Simulation summary

Q: What does r2SCAN+rVV10 give for the reaction La-O + H2O → La-OH + H-O of one molecule with one La-O bond in La<sub>2</sub>Hf<sub>2</sub>O<sub>7</sub> (amorphous) (at one 2.5 Å bond picked for a low product, with the attacked La bonded to 7 O, and the leaving O to 2 Hf and 1 La at angles of 105° and 108° to the bond, in the product) (remark: a learned potential made the glass; other bonds change too; the attacked bond doesn't fully break)?
A: The q<sub>Bader</sub>(attacked La) is 2.17 e, the net atomic charge of the leaving O from Bader analysis is -1.40 e, the AIM charge on the oxygen atom from the reactant molecule is -1.37 e and the transferred-H Bader charge is 0.65 e.